Computed values

- heavily doped β-Ga2O3 (C2/m) in which As occupies 1.67% of the Ga positions (N_As = 6.3×10²⁰ cm⁻³), periodic array of neutral dopants, site beside 6 O, at the undoped r2SCAN lattice, site symmetry m: DFT (r2SCAN) (remark: not checked against measurements; another form is close in energy, and other methods may prefer it) mean nearest-neighbor distance of As 2.130 Å, shortest nearest-neighbor distance of As 1.917 Å, longest nearest-neighbor distance of As 2.365 Å, displacement of As from the lattice site 0.11 Å, mean nearest-neighbor distance of the replaced atom in the undoped host 1.998 Å, mean linear lattice strain if the cell were freed 0.185 %